Within r2SCAN molecular dynamics, one impact of a neutral 25 eV Ne atom on (2×1)-reconstructed silicon (100) surface with one fluorine atom bonded to each dimer atom (incidence normal to the surface, impact site 0.1 Å from the uppermost Si atom, passing 0.59 Å from F sitting 1.5 Å above the top and 0.10 Å from Si sitting at the top, target at 0 K, depths relative to the host's topmost atom, positive down) (remark: one trajectory, not a mean) is found to have a kinetic energy of the substrate at t = 200.4 fs of 7.53 eV and a kinetic energy of the substrate at t = 407.8 fs of 5.98 eV.
One impact of a neutral 50 eV Ar atom on α-quartz SiO2(0001) with 9.7 geminal silanols per nm² after 9.7 OH per nm² were exchanged for F (incidence normal to the surface, impact site 0.1 Å from the uppermost Si atom, passing 0.91 Å from F sitting 1.3 Å above the top and 0.10 Å from Si sitting at the top, target at 0 K, depths relative to the host's topmost atom, positive down) was studied in r2SCAN molecular dynamics (remark: one trajectory, not a mean), where its kinetic energy of the substrate at t = 0.8 fs equals 0.00 eV, its kinetic energy of the substrate at t = 5 fs equals 0.00 eV, its kinetic energy of the substrate at t = 9.2 fs equals 0.03 eV, its kinetic energy of the substrate at t = 13.4 fs equals 1.22 eV, its kinetic energy of the substrate at t = 19 fs equals 13.84 eV and its kinetic energy of the substrate at t = 24.9 fs equals 22.71 eV.
One impact of a neutral 50 eV Ar atom on fluorinated monoclinic HfO2(-111), with 18.3 F per nm² (incident along the normal, aimed at a point 0.1 Å from the highest Hf atom, on a line that passes 0.54 Å from F 1.8 Å above the top and 0.10 Å from Hf at the top, slab at 0 K, depths below the host's highest atom, negative above it) was studied in r2SCAN molecular dynamics (remark: the total energy wasn't well conserved; one trajectory, not a mean), where its kinetic energy of the substrate at t = 0.8 fs equals 0.00 eV, its kinetic energy of the substrate at t = 5 fs equals 0.00 eV, its kinetic energy of the substrate at t = 9.2 fs equals 0.04 eV, its kinetic energy of the substrate at t = 13.7 fs equals 2.13 eV, its kinetic energy of the substrate at t = 16.8 fs equals 10.06 eV and its kinetic energy of the substrate at t = 20.1 fs equals 22.35 eV.